DFT results

L12 AuCu3 [Pm-3m], ε_[001] = +3%, uniaxial | AM05 | average DOS within approximately ±0.2 eV of the Fermi level 0.292 states/eV per atom | average v_F 8.601 10⁵ m/s | energy difference ΔE with respect to the unstrained lattice 2.663 meV atom⁻¹ | σ (uniaxial, tension positive) 2.636 GPa
AlBN2 [P-6m2] | PBE+D3(BJ) | average volume per atom 13.1 Å³ per atom